First-principles data

α-cristobalite SiO2(101) with 4.9 single silanols per nm², Cl atom (bonded to 2 Al) of intact adsorbed [AlMe2Cl]2, coverage 0.61 per nm² | r2SCAN ΔSCF on r2SCAN+rVV10 geometries (remark: not checked against measurements; partly dissociated, with a bond stretched by over 18%) | core-level Cl 2p3/2 binding-energy shift (relative to Cl bonded to 2 Al in gaseous [AlMe2Cl]2) -0.80 eV | initial-state part of the Cl 2p3/2 shift (relative to Cl bonded to 2 Al in gaseous [AlMe2Cl]2) -0.25 eV | final-state (screening) part of the Cl 2p3/2 shift (relative to Cl bonded to 2 Al in gaseous [AlMe2Cl]2) -0.55 eV
bare m-ZrO$_2$(-111) surface, Cl atom (bonded to Ta; Cl-Ta 2.31 Å; one of 2 alike) of intact adsorbed TaCl5, surface coverage 0.75 nm⁻² | r2SCAN ΔSCF on r2SCAN+rVV10 geometries (remark: not checked against measurements) | Cl 2p3/2 binding energy shift with respect to the mean Cl bonded to Ta in the free TaCl$_5$ molecule (5 atoms) -1.91 eV | Cl 2p3/2 CLS, initial-state component, relative to Cl bonded to Ta in TaCl$_5$(g), 5-atom mean -0.80 eV | final-state part of the Cl 2p3/2 XPS binding-energy shift relative to Cl bonded to Ta in isolated TaCl$_5$, mean over 5 such atoms -1.11 eV
F-terminated amorphous HfO$_2$ (6.7 F nm⁻²), Cl atom (bonded to Si; one of 3 alike) of intact adsorbed SiCl4, surface coverage 0.84 nm⁻² | PBEsol ΔSCF on r2SCAN+rVV10 geometries (remark: not checked against measurements; one small patch, and a learned potential made the glass; the surface is metastable, as it has a lower form; at best metastable, as a reacted form is lower) | ΔBE(Cl 2p3/2) vs. Cl bonded to Si in SiCl$_4$(g) -0.14 eV
amorphous Si$_3$N$_4$ with surface densities of 4.3 F per nm² and 4.3 NH per nm², Cl atom (bonded to Al; accepting an H bond from N) of intact adsorbed AlMe2Cl, surface coverage 0.86 nm⁻² | r2SCAN ΔSCF on r2SCAN+rVV10 geometries (remark: not checked against measurements; one small patch, and a learned potential made the glass; the surface is metastable, as it has a lower form) | E$_B$(Cl 2p3/2) minus E$_B$ of Cl bonded to Al in gaseous AlMe2Cl -2.06 eV | initial-state part of the Cl 2p3/2 shift (relative to Cl bonded to Al in gaseous AlMe2Cl) -0.91 eV | final-state (screening) part of the Cl 2p3/2 shift (relative to Cl bonded to Al in gaseous AlMe2Cl) -1.15 eV